formula  case  theory  remark  core-level Cu 2p3/2 binding energy (from the Fermi level, calibrated to one measured line) [eV]  core-level Cu 2p3/2 binding-energy shift (relative to the substrate's own line) [eV]
bare Cu(110) surface  surface Cu atom (bonded to H and 7 Cu, and to Si of the adsorbate; 0.1 Å above the adsorbate-free surface's top heavy atom; one of 3 alike) beside the adsorbed product of the step SiH4 → SiH3* + H*, coverage 0.93 per nm²  PBEsol ΔSCF on r2SCAN+rVV10 geometries  its lab check passed, but had no case like this; the product may have lower forms  933.04  0.23